Si, Sn–F complex (Sn$_{\mathrm{Si}}$–F$_{\mathrm{i}}$), charge 0, spin 1/2, about Cs symmetry, nucleus: Si with 3 Si at 2.33 to 2.34 Å and 1 Sn at 2.51 Å, 2.51 Å from the atom with the most spin, mean of 2 alike by HSE06 (remark: this charge is never the stable one; probably depends on the cell's size; the isotropic part lacks core polarization) → ²⁹Si HFC A$_{xx}$ (principal value of smallest magnitude) -35.4 MHz, intermediate-magnitude principal value of the ²⁹Si hyperfine tensor -36.1 MHz, largest-magnitude principal component of A(²⁹Si) -44.3 MHz